Simulation summary

ScTaGe4 [F222, No. 22], (110) surface, film thickness 4.5 Å by DFT (PBE) -> DOS within ~0.2 eV of E_F 0.475 states/eV per atom
LaTe, (001)-oriented slab, ~10 Å thick by DFT (PBE) -> DOS within ~0.2 eV of E_F 0.558 states/eV per atom
ordered GaP0.5Sb0.5 [P3m1, No. 156] by DFT (PBEsol) -> DOS within ~0.2 eV of E_F 0.055 states/eV per atom
1T-CrTe2 by revPBE -> DOS within ~0.2 eV of E_F 0.485 states/eV per atom, average electron speed at the Fermi level 5.417 10⁵ m/s, spin polarization near the Fermi level 46.50 %, maximum site-projected spin moment 2.715 μ_B
RhPt [P4/mmm, No. 123], (110) surface, film thickness 3.8 Å by DFT (PBEsol) -> DOS within ~0.2 eV of E_F 1.800 states/eV per atom
Ti2VC3 [Immm, No. 71], (001) surface, film thickness 4.5 Å by DFT (PBEsol) -> DOS within ~0.2 eV of E_F 0.542 states/eV per atom
Ta, (001)-oriented slab, ~13 Å thick by LDA (VWN) -> DOS within ~0.2 eV of E_F 0.985 states/eV per atom
ZrSnSe4 [C2/m, No. 12], 2D sheet, 2L by LDA (VWN) -> DOS within ~0.2 eV of E_F 0.248 states/eV per atom
Ti3Sn [Cmcm, No. 63], (001) surface, film thickness 7.0 Å by DFT (PBEsol) -> DOS within ~0.2 eV of E_F 1.810 states/eV per atom
L11 NiCu [R-3m, No. 166] by DFT (PBEsol) -> DOS within ~0.2 eV of E_F 0.854 states/eV per atom, average electron speed at the Fermi level 3.478 10⁵ m/s
Au3In [Pmmn, No. 59], (100) surface, film thickness 4.7 Å by DFT (PBEsol) -> DOS within ~0.2 eV of E_F 0.366 states/eV per atom
ZrTi5N6 [C2/m, No. 12], (100) surface, film thickness 12.8 Å by DFT-LDA -> DOS within ~0.2 eV of E_F 0.412 states/eV per atom
MoSi [P213], (001) surface, 9.7 Å film by DFT (r2SCAN) -> DOS within ~0.2 eV of E_F 0.666 states/eV per atom
Mg2Ni [I4/mcm, No. 140], (101) surface, film thickness 7.9 Å by DFT-LDA (remark: doubtful) -> DOS within ~0.2 eV of E_F 0.456 states/eV per atom
ZrWN2 [P-6m2], (11-20) surface, 5.5 Å film by DFT (PBE) -> DOS within ~0.2 eV of E_F 0.215 states/eV per atom
Co2PtSi6 [P-3m1, No. 164], (10-10) surface, film thickness 9.9 Å by DFT (PBEsol) (remark: doubtful) -> DOS within ~0.2 eV of E_F 0.421 states/eV per atom
ordered Zr0.5Ti0.5N [P-6m2, No. 187], (11-20) surface, film thickness 7.6 Å by DFT (PBE) -> DOS within ~0.2 eV of E_F 0.538 states/eV per atom
CuAu-type NaBi by optB88-vdW -> DOS within ~0.2 eV of E_F 0.393 states/eV per atom, average electron speed at the Fermi level 10.17 10⁵ m/s
CoPt, (001) film, about 9 Å thick ({10-10} on the underlying hexagonal axes) by PW91 -> DOS within ~0.2 eV of E_F 1.246 states/eV per atom, spin polarization near the Fermi level -65.90 %, maximum site-projected spin moment 1.966 μ_B
L10 FePt [P4/mmm], (110) surface, 11.4 Å film by WC -> DOS within ~0.2 eV of E_F 0.872 states/eV per atom, maximum site-projected spin moment 3.167 μ_B
Cu, (0001)-oriented slab, thickness ~10 Å, Au replacing the outermost Cu atoms by DFT (PBEsol) -> DOS within ~0.2 eV of E_F 0.308 states/eV per atom
TiNb [I4_1/amd, No. 141], (110) surface, film thickness 9.1 Å by DFT (PBEsol) -> DOS within ~0.2 eV of E_F 1.567 states/eV per atom
MgLu [P-6m2, No. 187] by DFT (PBE) (remark: doubtful) -> DOS within ~0.2 eV of E_F 1.177 states/eV per atom
Ru2PtNi2Al5 [P4/mmm, No. 123], (110) surface, film thickness 8.5 Å by DFT (PBEsol) -> DOS within ~0.2 eV of E_F 0.535 states/eV per atom